r2SCAN+rVV10 gives a 4-atom Rh cluster on TiN(111) capped by 1 ML NH occupying the N sites of the following layer (lowest-lying isomer found, unreacted with the support) (remark: this method missed its lab check; rests on an intact structure that is metastable against reacting with the surface; an idealized termination) a binding energy per atom against isolated adatoms (positive if bound) of 0.80 eV, an energy to detach one atom as an isolated adatom of 1.77 eV, an energy per atom relative to the bulk metal of 2.71 eV, a binding energy per atom against free atoms (positive if bound) of 3.07 eV and an energy to split into adsorbed clusters of 2 and 2 atoms of 2.66 eV.
r2SCAN+rVV10 gives Zr(NEtMe)4 adsorbed on Si(111), with one H on each top Si atom (intact molecule, surface coverage 0.65 nm^-2) a deformation energy of the surface of 0.01 eV, a deformation energy of the adsorbate of 0.06 eV, an interaction energy of the deformed adsorbate and surface of -0.68 eV and a nonlocal dispersion term of the adsorption energy of -0.56 eV.
HSE06 (partly with r2SCAN force constants) + T-matrix and Boltzmann transport gives interstitial hydrogen in zinc blende GeSi (ordered structure, +1 charge state, defect concentration 1×10²⁰ cm⁻³, 300 K, RTA, electron-phonon scattering neglected) (remark: the same calculation in r2SCAN missed its lab check on dopants that give free carriers; the real, disordered material conducts heat much less well; rough, as an atom is too loosely held to be harmonic) a phonon frequency (below which 50% of the heat is carried) of 1.7 THz and a phonon mean free path (below which 50% of the heat is carried) of 1100 nm.
binary-encounter-Bethe (BEB) theory on Hartree-Fock orbitals with an ωB97M-V threshold predicts that gaseous SnMe3(dmp) (name: (3-dimethylaminopropyl)trimethyltin) (remark: not checked against measurements) has a total electron-impact ionization cross section at 70 eV of 28.4 Å², a total electron-impact ionization cross section at 100 eV of 27.4 Å², a total electron-impact ionization cross section at 200 eV of 21.5 Å², a total electron-impact ionization cross section at 500 eV of 12.4 Å² and a total electron-impact ionization cross section at 1000 eV of 7.50 Å².
rev-vdW-DF2 gives CH3CH(CH3)NC(CH3)(O)NC(CH3)CH3 adsorbed on Co(0001) a net Bader charge on the adsorbate of -0.95 e, a work function change on adsorption (one adsorbate per 1.33 nm²) of -0.97 eV and a highest harmonic wavenumber of the adsorbate of 3063 cm-1.
HSE06 on r2SCAN geometries predicts that a Zn atom (neighbours O at 1.94, 1.95, 1.98 and 2.01 Å; nearest metal Ga at 3.15 Å; 2.33 Å from the defect) at interstitial H (charge 0; as H on metal; nearest metals Zn at 1.8 Å, Zn at 2.3 Å, Ga at 2.5 Å, Ga at 2.9 Å and Ga at 3.1 Å) in amorphous Ga-Zn oxide (Ga:Zn = 5:1) (remark: a learned potential made the glass; the isotropic part lacks core polarization; this form is never the stable one in HSE06) has an isotropic ⁶⁷Zn hyperfine coupling of -10.0 MHz, a principal ⁶⁷Zn hyperfine value (smallest in size) of -8.0 MHz, a principal ⁶⁷Zn hyperfine value (middle in size) of -10.7 MHz and a principal ⁶⁷Zn hyperfine value (largest in size) of -11.4 MHz.
RPBE//rev-vdW-DF2 gives SiH3SiHSiH3 adspecies on the Si-terminated (011) surface of PtSi (cell axes b < a < c) (remark: the same calculation in rev-vdW-DF2 missed its lab check) a formation energy (against SiH4(g) and H2(g)) of -0.35 eV.
B2GP-PLYP-D3(BJ)//ωB97X-D3(BJ) predicts that the gas-phase dissociative electron attachment e⁻ + GeMe3(SMe) → GeMe2(SMe)⁻ + CH3 (remark: not checked against measurements) has a thermochemical threshold energy at 0 K of 1.63 eV.
a collision-limit estimate on CCSD(T)//PBE0-D3(BJ) gives the gas-phase reaction HfBr(NMe2)3 → Hf(NMe2)3 + Br (remark: not checked against measurements) a log10 of an upper bound on the high-pressure rate constant in s⁻¹ (200 °C) of -36.4, a log10 of an upper bound on the high-pressure rate constant in s⁻¹ (300 °C) of -27.0 and a log10 of an upper bound on the high-pressure rate constant in s⁻¹ (400 °C) of -20.5.
transition-state theory on HSE06-D3(BJ)//r2SCAN+rVV10 predicts that the reaction O-[C4H12NSi]* + MoCl5 → O-MoCl4* + [C4H12NSi]Cl at a full inhibitor layer of bis(dimethylamino)dimethylsilane (bound by SiMe2(NMe2)2 + H* → SiC4H12N* + C2H7N; 1.4 per nm²) on Cu2O(100) with 5.6 bridging OH per nm² (a model of copper's native oxide) (1.43 nm² cell, gas at 10 Pa) (remark: not checked against measurements; its electronic state is in doubt; with estimated vibrations) has a log10 of the net rate per site in s⁻¹, ignoring competing reactions (250 °C) of -9.3, a log10 of the net rate per site in s⁻¹, ignoring competing reactions (400 °C) of -4.2 and a log10 of the net rate per site in s⁻¹, ignoring competing reactions (550 °C) of -1.2.
B2GP-PLYP-D3(BJ)//ωB97X-D3(BJ) predicts that the gas-phase dissociative ionization e⁻ + Ti(SiH3)(OMe)3 → Ti(SiH3)(OMe)2⁺ (rearranged) + OCH3 + 2 e⁻ (remark: not checked against measurements; a ground state's spin is unsure) has a thermochemical threshold energy at 0 K of 11.20 eV.
DFT (LDA) predicts that Zn and Hf co-doped wurtzite GaN (16.7% and 16.7% of cation sites, respectively) ((0001) layer biaxially strained by +2%, one Ga32Zn8Hf8N48 quasirandom cell, no configurational averaging) (remark: not checked against measurements) has a longitudinal sound speed along c at open circuit of 6.24 km/s.